Simulation summary

## B5PAs3Sb [R3m], -0.5% biaxial strain in the (0001) plane
hybrid DFT (HSE06) results
calculated E<sub>g</sub>: 1.04 eV

## L10 VIr
DFT (r2SCAN) results
calculated E<sub>g</sub>: 0.00 eV

## ordered Si<sub>0.5</sub>Ge<sub>0.5</sub>S<sub>2</sub> [P222<sub>1</sub>, No. 17]
hybrid DFT (HSE06) results
calculated E<sub>g</sub>: 3.99 eV

## Cu<sub>2</sub>GaAsSe<sub>4</sub> [I-4, No. 82]
PBE0-1/3 results
calculated E<sub>g</sub>: 2.26 eV

## ZrNbC [P-3m1, No. 164], 5 GPa
DFT (PBEsol) results
calculated E<sub>g</sub>: 0.00 eV

## Cr<sub>3</sub>Re<sub>4</sub> [I4/mmm, No. 139], +1.5% [100]/[001] shear strain
MGGAC results
calculated E<sub>g</sub>: 0.00 eV

## InAl5P2As4 [P3m1], at 1 GPa
SCAN results
calculated E<sub>g</sub>: 0.92 eV

## ordered PbHf<sub>0.5</sub>Zr<sub>0.5</sub>O<sub>3</sub> [Fm-3m, No. 225]
GW (G0W0@HSE06) results
calculated E<sub>g</sub>: 3.11 eV

## GeGaBiSe [P3m1, No. 156], in the GeGaSbSe lattice
LDA (VWN) results
calculated E<sub>g</sub>: 0.00 eV

## HfSiO<sub>4</sub> [F-43m, No. 216]
GW (G0W0@PBE) results
calculated E<sub>g</sub>: 7.06 eV
measured: HfSiO4 (amorphous): band gap = 6.0 eV

## Li2FeAlO4 [Pmn21]
DFT (PBEsol) results
remark: doubtful
calculated E<sub>g</sub>: 1.42 eV

## PbBi<sub>2</sub>Te<sub>2</sub>Se<sub>2</sub> [P2/m, No. 10], -3% strain applied along the [100] axis
N12-SX results
calculated E<sub>g</sub>: 0.65 eV

## ordered In<sub>0.75</sub>Ga<sub>0.25</sub>Te<sub>0.25</sub>Se<sub>0.5</sub>S<sub>0.25</sub> [P2/m, No. 10], +2.25% [100]/[010] shear strain
M06-SX results
calculated E<sub>g</sub>: 1.33 eV

## Ni<sub>2</sub>SiO<sub>4</sub> spinel, (001) biaxial strain, ε<sub>∥</sub> = +3%, ε<sub>⊥</sub> = 0
hybrid DFT (HSE06) results
calculated E<sub>g</sub>: 4.45 eV

## rutile VO2 [P42/mnm], -2.25% uniaxial strain along [110]
revTPSS results
calculated E<sub>g</sub>: 0.00 eV
measured: unstrained VO2 (phase not stated): band gap = 0.6 eV (approximate value)

## AlTa<sub>4</sub>W<sub>5</sub> [P4/mmm, No. 123]
LDA (VWN) results
calculated E<sub>g</sub>: 0.00 eV

## PbSnTe<sub>2</sub> [P4/mmm, No. 123]
hybrid DFT (HSE06) results
calculated E<sub>g</sub>: 0.34 eV

## LaYAl2O6 [Imm2]
DFT (PBEsol) results
calculated E<sub>g</sub>: 4.10 eV

## PdCo<sub>2</sub>B [Cmcm, No. 63]
DFT (r2SCAN) results
calculated E<sub>g</sub>: 0.00 eV

## RuO4 [C2/c]
GW (G0W0@r2SCAN) results
calculated E<sub>g</sub>: 5.60 eV

## TaW<sub>2</sub>S<sub>2</sub>Se<sub>4</sub> [P3m1, No. 156]
HSE06+D3(BJ) results
calculated E<sub>g</sub>: 0.00 eV

## ordered In<sub>0.875</sub>Al<sub>0.125</sub>Sb [Amm2, No. 38], -3% strain applied along the [010] axis
hybrid DFT (HSE06) results
calculated E<sub>g</sub>: 0.43 eV

## SiO<sub>2</sub> [C2/m, No. 12]
hybrid DFT (HSE06) results
calculated E<sub>g</sub>: 7.34 eV
measured: SiO2 (α-quartz, P3121): band gap = 8.9 eV

## Co<sub>6</sub>CuAg [Pmm2, No. 25], 5 GPa
DFT (r2SCAN) results
calculated E<sub>g</sub>: 0.00 eV

## ordered Ga<sub>0.5</sub>Al<sub>0.5</sub>As [P3m1, No. 156], in the InAlAs<sub>2</sub> lattice
SCAN0 results
calculated E<sub>g</sub>: 1.62 eV

## Pb<sub>2</sub>FeWO<sub>6</sub> [Fm-3m, No. 225]
DFT (PBEsol) results
calculated E<sub>g</sub>: 0.00 eV

## Cs<sub>3</sub>AsO<sub>4</sub> [Imm2, No. 44]
DFT (r2SCAN) results
calculated E<sub>g</sub>: 4.05 eV

## C<sub>2</sub>Cl<sub>4</sub>N<sub>3</sub>P [Cmcm, No. 63], 1.5 GPa
DFT (LDA) results
calculated E<sub>g</sub>: 3.28 eV

## Te<sub>2</sub>PtS<sub>6</sub> [C2/m, No. 12], +0.75% strain applied along the [010] axis
optPBE-vdW results
calculated E<sub>g</sub>: 0.56 eV

## Cs<sub>2</sub>MnBr<sub>4</sub> [I4/mmm, No. 139]
DD-RSH-CAM results
remark: not the ground state
calculated E<sub>g</sub>: 5.36 eV

## ordered Rb<sub>1.5</sub>K<sub>0.5</sub>CuAs [Pm, No. 6]
hybrid DFT (HSE06) results
calculated E<sub>g</sub>: 1.68 eV

## HfZrAg [I4mm, No. 107]
MS-PBEl results
calculated E<sub>g</sub>: 0.00 eV